DFT results

Fe8N (I4/mmm); r2SCAN meta-GGA; net moment: 2.3 μB/atom; vs measured: saturation moment per atom 2.49 μB (α″, at unit-cell volume 205.8 A3)
MnMg4STe4 (I-4), (100) surface plane, 4.9 Å thick; r2SCAN meta-GGA; net moment: 0.5 μB/atom
wolframite-type FeMoO4 (P2/c), (110) surface, 3.6 Å film; optB86b-vdW+SOC; net moment: 0.7 μB/atom
Mn4SiGe3 (R3); HSE06 hybrid DFT; net moment: 1.3 μB/atom
Ba2CoB2O6 (C2/m); r2SCAN meta-GGA (remark: not the ground state); net moment: 0.3 μB/atom
CrBa2O3F (P4/nmm); r2SCAN meta-GGA; net moment: 0.4 μB/atom
Ga4Co5Cr (P4/mmm), (110) surface plane, 8.0 Å thick; DFT (PBEsol); net moment: 0.2 μB/atom
strontium iron niobate (P21/c), (010) surface plane, 11.1 Å thick; HISS (remark: not the ground state); net moment: 0.5 μB/atom